rev-vdW-DF2//r2SCAN+rVV10 predicts that the reaction C4H10O3P* + H2 → BuPO3H2 + H* at a full inhibitor layer of butylphosphonic acid (bound by BuPO3H2 + OH* → PC4H10O3* + H2O; 0.7 per nm²) on methylated amorphous SiO₂ with 2.8 × 10¹⁴ Si-CH₃/cm² and 1.4 × 10¹⁴ OH/cm² (SiOCH model) (1.45 nm² cell) (remark: r2SCAN+rVV10 missed its lab check on layers' densities and losses; one patch of a glass that a learned potential made; the slab may have a lower form) has an activation barrier from the adsorbed state of 1.59 eV, an ETS relative to the separated reactants of 1.50 eV, a reaction energy from the separated reactants to the adsorbed products of 0.90 eV, an E(separated products) − E(separated reactants) of 1.48 eV and an E_des of the gaseous product of 0.58 eV. r2SCAN+rVV10 gives the reaction Cl* + H* → HCl(g) (recombinative desorption) at the two atoms of one dimer (Ge-Cl and Ge-H) on otherwise clean Si₀.₅Ge₀.₅(001)(2×1) of an unrelaxed epilayer lattice-locked to silicon, −2.0% biaxial strain (2.36 nm² cell) (remark: this method missed its lab check on barriers; one random arrangement of the alloy; the reference surface relaxed to a lower form) an activation barrier of 1.71 eV, a backward barrier from the adsorbed products of 0.07 eV and an overall kinetic barrier for reaction and desorption (largest cumulative climb between any state and a later one) of 1.87 eV. optB88-vdW//r2SCAN+rVV10 predicts that the reaction O-H* + Si3H8 → O-SiH(SiH3)2* + H2 on amorphous Al2O3 with 7.2 OH per nm² (1.11 nm² cell) (remark: r2SCAN+rVV10 missed its lab check on barriers; a higher saddle may lie on the way; includes a surface proton's move; one patch of a glass that a learned potential made; other bonds change too; the slab has a lower form) has an activation barrier from the adsorbed state of 1.07 eV. HSE06-D3(BJ)//r2SCAN+rVV10 predicts that the reaction O-H* + Hf(NEtMe)4 → O-Hf(NEtMe)3* + HNEtMe (first ligand exchange) on hydroxylated monoclinic HfO₂(1̄11) with 2.3 terminal and 2.3 bridging OH/nm² (1.31 nm² cell) (remark: r2SCAN+rVV10 missed its lab check on barriers; a lower path may exist) has an activation energy from the adsorbed state of 0.19 eV, an ETS relative to separated reactants of -2.57 eV and a backward barrier from the adsorbed products of 0.79 eV. r2SCAN+rVV10 predicts that the etch step (*N)2(*NH)SiBr + HF(g) + H2O(g) → (*N)2(*NH)SiF + HBr(g) + H2O(g) (HF replacing Br, with H2O as the proton's relay) on β-Si3N4(0001) with 6.0 NH2 and 6.0 NH per nm² (1.50 nm² cell) (remark: this method missed its lab check on barriers; a higher saddle may lie on the way; the saddle covers only part of the step) has an activation energy from the adsorbed state of 1.48 eV, a TS energy relative to isolated reactants of 0.27 eV and a backward barrier from the surface-bound products of 1.69 eV. r2SCAN+rVV10 gives the reaction SiCl4(g) → SiCl3* + Cl* (dissociative adsorption) at two neighbouring atoms of a step's edge (bare Si and bare Si) on otherwise H-saturated Si(001)(2×1) containing SB steps without rebonding (4.73 nm² cell) (remark: this method missed its lab check on barriers; a spin crossing wasn't calculated) an activation energy from the adsorbed state of 0.96 eV, an ETS relative to separated reactants of 0.59 eV, a barrier for the reverse reaction of 2.75 eV and an energetic span of the reaction path (largest rise from any state to a later one) of 0.96 eV. r2SCAN+rVV10 predicts that the etch step HCl(g) → Cl (on 3 Re) + H (on 3 Re) (HCl breaking its H-Cl bond) on Re (0001) surface, no adsorbates (1.05 nm² cell) (remark: not checked against measurements; the saddle may be that of another motion) has an activation energy from the adsorbed state of 0.01 eV, a transition state energy with respect to the separated reactants of -0.39 eV, a reverse activation barrier, Ea,rev of 2.20 eV and an effective barrier, defined as the largest rise from any state to a later state of 0.01 eV. rev-vdW-DF2//r2SCAN+rVV10 predicts that the reaction Hf(NMe2)4 → Hf(NMe2)3* + NMe2* (Hf(NMe2)4 = tetrakis(dimethylamido)hafnium) on bare W(110) (1.13 nm² cell) (remark: r2SCAN+rVV10 missed its lab check on barriers; a higher saddle may lie on the way) has an activation barrier from the adsorbed state of 0.41 eV and an ETS relative to the separated reactants of -3.00 eV. r2SCAN+rVV10 gives the etch step (*Ge)3GeH + H2(g) → (*Ge)2GeH2 + *GeH (H2 breaking the Ge-Ge back bond) on Ge(111) surface with each topmost Ge atom bonded to one H atom (1.25 nm² cell) (remark: this method missed its lab check on barriers) an activation energy from the adsorbed state of 2.77 eV, a TS energy relative to isolated reactants of 2.75 eV and a reverse activation barrier of 1.68 eV. r2SCAN+rVV10 gives the reaction BuSH → SBu* + H* (by S-H scission; BuSH = butanethiol) on bare Mo(110) (1.12 nm² cell) (remark: this method missed its lab check on barriers) an activation barrier from the adsorbed state of 0.15 eV and an ETS relative to the separated reactants of -1.91 eV. HSE06-D3(BJ)//r2SCAN+rVV10 with a ωB97M-V cluster correction predicts that the reaction B2H6(g) → BH3* + BH3(g) (dissociative adsorption; one BH3 stays on the Ga atom) at the two atoms of one dimer (bare Si and bare Ga) on otherwise H-terminated Si(001)-(2×1) (2.36 nm² cell) (remark: r2SCAN+rVV10 missed its lab check on barriers; the products lie above the transition state; the saddle covers only part of the step) has an activation energy from the adsorbed state of 0.54 eV, an ETS relative to separated reactants of 0.16 eV and an overall kinetic barrier for reaction and desorption (largest cumulative climb between any state and a later one) of 0.75 eV. RPBE//r2SCAN+rVV10 gives the reaction C5HF6O2* + H2 → Hhfac + H* at a full inhibitor layer of hexafluoroacetylacetone (enol) (bound by Hhfac → C5HO2F6* + ½ H2; 2.5 per nm²) on bare Ru(0001) slab (1.57 nm² cell) (remark: r2SCAN+rVV10 missed its lab check on layers' densities and losses; the adsorbed molecule has a nearly broken bond) an activation barrier from the adsorbed state of 0.70 eV. optB88-vdW//r2SCAN+rVV10 predicts that the reaction Ru(tmm)(CO)3 → Ru(tmm)(CO)2* + CO* (Ru(tmm)(CO)3 = tricarbonyl(trimethylenemethane)ruthenium) at a full inhibitor layer of pivalic acid (bound by tBuCOOH → C5H9O2* + ½ H2; 3.9 per nm²) on clean (100)-oriented TiN surface (1.78 nm² cell) (remark: not checked against measurements; from a constrained structure, not a true saddle; its electronic state is in doubt; the reference layer relaxed to a lower form) has an activation barrier from the adsorbed state of 5.91 eV. r2SCAN+rVV10 gives the reaction Mg-O + H2O → Mg-OH + H-O of one molecule with one Mg-O bond in a-MgSiO₃ (at the bond with the lowest transition state found) (remark: barely checked against measurements; a learned potential made the glass; probably about 0.2 eV too low, to judge by coupled cluster on molecules; the search is unsure in glasses with a metal; the molecule may have easier ways to react; the attacked bond doesn't fully break; includes the molecule's move from another atom, where it may react more easily) a barrier to reaction from the molecule's energetically most favourable state beside the bond of 0.58 eV. r2SCAN+rVV10 predicts that the reaction SiHCl3(g) → SiHCl2* + Cl* (dissociative adsorption) at two neighbouring top atoms (bare C and bare C) on 4H-SiC(0001̄), otherwise H-terminated (0.98 nm² cell) (remark: this method missed its lab check on barriers; a spin crossing wasn't calculated; its electronic state is in doubt) has an activation energy from the adsorbed state of 0.73 eV, an ETS relative to separated reactants of 0.35 eV, a barrier for the reverse reaction of 3.07 eV and an energetic span of the reaction path (largest rise from any state to a later one) of 0.73 eV. r2SCAN+rVV10 predicts that the ligand transfer O* + Hacac → O-H* + acac*, which hands acac to a top Cu atom (originally bonded to 1 O) on Cu₂O(111) at zero adsorbate coverage (1.24 nm² cell) (remark: not checked against measurements) has an activation energy from the adsorbed state of 0.06 eV, a transition state energy with respect to the separated reactants of -1.41 eV and a reverse activation barrier, Ea,rev of 0.00 eV. ωB97M-V//r2SCAN+rVV10 gives the reaction Mo(cht)(CO)3 → Mo(cht)(CO)2* + CO (Mo(cht)(CO)3 = tricarbonyl(cycloheptatriene)molybdenum) on AlN(0001) fully covered by NH₂ and NH₃ in a 3:1 ratio, one per top Al site (1.00 nm² cell) (remark: r2SCAN+rVV10 missed its lab check on barriers; the polar slab has an unscreened field) an activation barrier from the adsorbed state of 1.61 eV and an ETS relative to the separated reactants of 0.84 eV. r2SCAN+rVV10 gives the reaction GeH4(g) → GeH3* + H* (dissociative adsorption) at the two atoms of one dimer (bare Si and bare Si) on clean Si(001)-2×1, with one Sn atom in the nearest like top site that isn't bonded to the site (2.36 nm² cell) (remark: this method missed its lab check on barriers) an activation energy from the adsorbed state of 0.34 eV, an ETS relative to separated reactants of -0.07 eV and a barrier for the reverse reaction of 2.27 eV. HSE06-D3(BJ)//r2SCAN+rVV10 predicts that the etch step *OH + *OH → *O + H2O(g) (H2O forming from OH and a neighbouring OH; once the site has reacted with 2 HF) on bare MgO(100) (1.41 nm² cell) (remark: not checked against measurements; a higher saddle may lie on the way; the initial surface may have a lower form; the saddle covers only a later part of the step) has an energy barrier of 0.53 eV. RPBE//r2SCAN+rVV10 predicts that the reaction N2H4(g) → NH2* + NH2* (dissociative adsorption; NH2 goes to the N rest atom and NH2 to the Ga adatom) at an adatom and the nearest rest atom (bare Ga and bare N) on clean Ga-adatom GaN(0001̄)-(2×2) surface (1.05 nm² cell) (remark: r2SCAN+rVV10 missed its lab check on barriers) has an activation energy from the adsorbed state of 1.22 eV, an ETS relative to separated reactants of 0.15 eV and a barrier for the reverse reaction of 2.32 eV. r2SCAN+rVV10 gives the reaction TiBr4 → TiBr3* + Br* on bare Cu(111) (0.88 nm² cell) (remark: this method missed its lab check on barriers; a lower path may exist; a structure isn't fully relaxed) an activation barrier from the adsorbed state of 0.13 eV and an ETS relative to the separated reactants of -1.84 eV.